Computed values

We ran r²SCAN on an interstitial Pt solute atom in hydrogenated amorphous silicon carbonitride SiCN:H (39% H) (q = 0, mean over supercells) (remark: the glass is a bond-switching model) and found that its Bader charge on the platinum (Pt) atom before migration is -0.79 e, its M_tot at the migration IS is 0.0 μ_B, its Pt nearest-neighbor distance before migration is 1.87 angstrom and its distortion energy of the amorphous matrix in the initial state of migration is 2.88 eV. We ran r²SCAN on a Pt atom (bonded to 9 Pt at 2.77 to 3.06 Å and 2 Hf at 2.88 to 3.15 Å; 2.9 Å from the defect's centre; 0.3 Å outside the electrode's outer plane) at H on O's site (1.9 Å into the amorphous HfO2 from the electrode's outer plane) in a stack of amorphous HfO2 MIM capacitor with Pt(111) electrodes (remark: one small model of the interface; the stack has a lower, rebuilt form; includes a wider rearrangement of the stack; atoms move off their sites) and found that its Bader charge on Pt in the ground state is -0.44 e. When vacancy-mediated Pt diffusion in hexagonal molybdenum monophosphide (#187) (on the Mo sublattice, in a pair with one Mo vacancy) is calculated with r²SCAN (remark: a structure wasn't relaxed in its final electronic state), the Q_B(Pt, TS) from Bader charge analysis is -0.41 e, the μ(Pt) at the transition state is 0.03 μ_B, the defect relaxation volume in the saddle-point configuration is 7.1 Å3, the minimum Pt-P distance at the transition state is 2.30 angstrom and the minimum Pt-Mo distance at the transition state is 2.79 angstrom. When a surface Pt atom (bonded to 9 Pt, and to C of the adsorbate; 0.2 Å above the adsorbate-free surface's top heavy atom; Pt-Pt 2.77 to 2.91 Å, Pt-adsorbate C 1.84 Å) beside reacted Mo(CO)6 (split into C5MoO5 (on Pt) and CO (on Pt)) on Pt(111) (clean surface) (θ = 0.94 nm⁻²) is calculated with r2SCAN on r2SCAN+rVV10 geometries (remark: other products may be lower), the Bader charge on Pt in the ground state is 0.10 e and the Bader charge of Pt with the core hole (hole charge included) is 0.12 e. We ran r²SCAN on Pt diffusing interstitially in tetragonal ditungsten nitride (#141) and found that its Q_B(Pt, TS) from Bader charge analysis is -0.97 e, its μ(Pt) at the transition state is 0 μ_B, its defect relaxation volume in the saddle-point configuration is 28.8 Å3, its minimum Pt-W distance at the transition state is 2.32 angstrom and its minimum Pt-N distance at the transition state is 2.59 angstrom. We ran r2SCAN on r2SCAN+rVV10 geometries on a Pt atom (bonded to 4 C, and to 2 O of the surface) of intact adsorbed Pt(MeCp)Me3 on amorphous InGaZnO4 with a surface OH density of 6.9 nm⁻² (θ = 0.86 nm⁻²) (remark: one small patch, and a learned potential made the glass; the surface is metastable, as it has a lower form; partly dissociated, with a bond stretched by over 18%; a bond of the surface opens) and found that its Bader charge on Pt in the ground state is 0.71 e, its Bader charge of Pt with the core hole (hole charge included) is 0.69 e and its Bader electrons gained by the adsorbate upon core-hole creation (overestimates the charge transfer) is 0.23. We ran r²SCAN on Pt_Ti in a-Ti35Al15N50 (avg. over sites) (remark: a learned potential made the glass) and found that its Q_B(Pt) is -0.39 e, its volume assigned to platinum by Bader partitioning of the charge density is 22.1 Å3, its local moment on the Pt atom is 0 μ_B and its first-neighbour distance of the Pt atom is 2.05 angstrom. We ran r²SCAN on an excess Pt atom in non-crystalline Ru72B28 (starting positions at the largest voids, after relaxation, mean over sites) (remark: a learned potential made the glass) and found that its Bader effective charge of Pt at the easiest hop's saddle, positive for electron loss is -0.54 e, its Bader volume of Pt at the saddle point of the lowest-barrier hop is 16.1 Å3, its Pt magmom at the transition state of the easiest hop is 0 μ_B and its d_min(Pt–X), X = any atom, at the lowest-energy-barrier saddle point is 2.17 angstrom. We ran r2SCAN on r2SCAN+rVV10 geometries on a Pt atom (in C8H13Pt; bonded to 3 C, and to 4 Ta of the surface) of reacted Pt(MeCp)Me3 (split into C8H13Pt (on Ta) and CH3 (on Ta)) on bare Ta(110) (coverage 0.81 per nm²) (remark: other products may be lower) and found that its Bader charge on Pt in the ground state is -0.44 e, its Bader charge of Pt with the core hole (hole charge included) is -0.35 e and its Bader electrons gained by the adsorbate upon core-hole creation (overestimates the charge transfer) is 0.82. We ran r²SCAN on Pt_Ti in a-Ti42Si8N50 (avg. over sites) (remark: a learned potential made the glass) and found that its Q_B(Pt) is -0.39 e, its volume assigned to platinum by Bader partitioning of the charge density is 21.0 Å3, its local moment on the Pt atom is 0 μ_B and its first-neighbour distance of the Pt atom is 2.08 angstrom.